ordered Mg$_{0.2}$Zn$_{0.8}$Zr(101) surface [P4/mmm, No. 123], 13.0 Å thick film / HSE06 (remark: doubtful: it includes the strain energy of another functional's geometry) / E$_{surf}$ 1.8 J m⁻²
La3FeGa3Ge2 [P-62m], (10-10) surface, 18.5 Å film / HSE06 (remark: doubtful: it includes the strain energy of another functional's geometry) / E$_{surf}$ 0.9 J m⁻²
AlPdTi(10$\bar{1}$0) surface [P6$_{3}$/mmc, No. 194], 3.8 Å thick film / MS-B86bl (remark: doubtful: it includes the strain energy of another functional's geometry) / E$_{surf}$ 2.0 J m⁻²
ordered NaNbSe$_{1.5}$S$_{0.5}$(11$\bar{2}$0) surface [P3m1, No. 156], 8.7 Å thick film / r2SCAN / E$_{surf}$ 0.9 J m⁻²
Ag$_{2}$O$_{4}$P(001) surface [Fddd, No. 70], 5.9 Å thick film / LDA (remark: doubtful: it includes the strain energy of another functional's geometry) / E$_{surf}$ 0.8 J m⁻²
AlNi$_{4}$ZnZr$_{2}$(10$\bar{1}$0) surface [P$\bar{3}$m1, No. 164], 10.5 Å thick film / MS-B86bl (remark: doubtful: it includes the strain energy of another functional's geometry) / E$_{surf}$ 2.4 J m⁻²
AgAlY(10$\bar{1}$0) surface [P$\bar{6}$2m, No. 189], 6.2 Å thick film / PBEsol / E$_{surf}$ 1.4 J m⁻²
ordered Cd$_{0.8}$Zn$_{0.2}$Se$_{0.2}$Te$_{0.8}$(11$\bar{2}$0) surface [R3m, No. 160], 8.9 Å thick film / PBEsol / E$_{surf}$ 0.3 J m⁻²
ZrIrP [Pnma], (100) surface, 9.7 Å film / r2SCAN+SOC (remark: doubtful: it includes the strain energy of another functional's geometry) / E$_{surf}$ 2.4 J m⁻²
Al$_{4}$Cu$_{2}$Ir$_{2}$Ru(100) surface [I$\bar{4}$m2, No. 119], 8.1 Å thick film / optB88-vdW (remark: doubtful: it includes the strain energy of another functional's geometry) / E$_{surf}$ 0.5 J m⁻²
CuIn$_{2}$Pd$_{8}$(100) surface [C2/m, No. 12], 6.7 Å thick film / HSE06 (remark: doubtful: it includes the strain energy of another functional's geometry) / E$_{surf}$ 1.4 J m⁻²
As$_{2}$B$_{2}$GaSb(100) surface [Imm2, No. 44], 5.3 Å thick film / HSE06 (remark: doubtful: it includes the strain energy of another functional's geometry) / E$_{surf}$ 0.8 J m⁻²
Br$_{5}$Na$_{3}$Tl$_{2}$(100) surface [C2/m, No. 12], 6.3 Å thick film / mBEEF (remark: doubtful: it includes the strain energy of another functional's geometry) / E$_{surf}$ 0.2 J m⁻²
ClMnO$_{3}$Sr$_{2}$(100) surface [P4/nmm, No. 129], 9.6 Å thick film / HSE06 (remark: doubtful: it includes the strain energy of another functional's geometry) / E$_{surf}$ 0.8 J m⁻²
CaPuO4 [R-3m], (11-20) surface, 7.7 Å film / SevenNet-l3i5 (machine-learned potential) / E$_{surf}$ 0.6 J m⁻²
Ir$_{4}$Mn(110) surface [I4/m, No. 87], 8.5 Å thick film / r2SCAN (remark: not the ground state) / E$_{surf}$ 3.2 J m⁻²
NiYZn$_{3}$(010) surface [P2$_{1}$/m, No. 11], 4.0 Å thick film / PBEsol / E$_{surf}$ 1.3 J m⁻²
ClO$_{2}$SbSr(100) surface [Cmcm, No. 63], 11.3 Å thick film / vdW-DF2 (remark: doubtful: it includes the strain energy of another functional's geometry) / E$_{surf}$ 0.9 J m⁻²
Ni4Cu5 [I4/mmm], (100) surface, 11.2 Å film / HSE06 (remark: doubtful: it includes the strain energy of another functional's geometry) / E$_{surf}$ 1.0 J m⁻²
O$_{6}$PtSr$_{2}$Ti(100) surface [I4/m, No. 87], 11.0 Å thick film / LDA+U (remark: doubtful: it includes the strain energy of another functional's geometry) / E$_{surf}$ 1.8 J m⁻²
hR24-B$_{3}$W(10$\bar{1}$0) surface, 6.0 Å thick film / SevenNet-0 (machine-learned potential) / E$_{surf}$ 2.8 J m⁻²
Fe$_{3}$MnNi(110) surface [I4mm, No. 107], 5.9 Å thick film / r2SCAN (remark: doubtful) / E$_{surf}$ 2.1 J m⁻²
Rb2LiCrI6 [P-3m1], (10-10) surface, 20.5 Å film / HSE06 / E$_{surf}$ 0.1 J m⁻²
AlB2-type B$_{2}$Hf(11$\bar{2}$0) surface, 6.3 Å thick film / r2SCAN / E$_{surf}$ 3.7 J m⁻²
SSb$_{2}$Sc$_{3}$(10$\bar{1}$0) surface [P$\bar{3}$m1, No. 164], 13.6 Å thick film / PBEsol / E$_{surf}$ 1.3 J m⁻²
Co$_{3}$Fe$_{4}$(0001) surface [R$\bar{3}$m, No. 166], 17.0 Å thick film / PBEsol / E$_{surf}$ 2.8 J m⁻²
Pd7Al3 [C2/m], (110) surface, 15.4 Å film / HSE06 (remark: doubtful: it includes the strain energy of another functional's geometry) / E$_{surf}$ 1.7 J m⁻²
Al$_{2}$CIn(10$\bar{1}$0) surface [P6$_{3}$/mmc, No. 194], 5.4 Å thick film / r2SCAN / E$_{surf}$ 0.9 J m⁻²
Rh$_{2}$Y$_{2}$Zn(100) surface [Immm, No. 71], 10.2 Å thick film / MACE-MPA-0 (machine-learned potential) / E$_{surf}$ 1.3 J m⁻²
AsTa(10$\bar{1}$0) surface [P6$_{3}$/mmc, No. 194], 14.4 Å thick film / PBEsol / E$_{surf}$ 1.8 J m⁻²
Ag2Se [Pnma], (010) surface, 9.6 Å film / HISS+SOC (remark: doubtful: it includes the strain energy of another functional's geometry) / E$_{surf}$ 0.2 J m⁻²
Hf$_{3}$MnZr$_{2}$(100) surface [Cmmm, No. 65], 9.7 Å thick film / MACE-MPA-0 (machine-learned potential) / E$_{surf}$ 1.4 J m⁻²